DFT results

Within r2SCAN meta-GGA, tetragonal Hf₂AlLiN₄ (I4̄m2, No. 119) (non-spin-polarized) is found to have a theoretical band gap of 0.69 eV.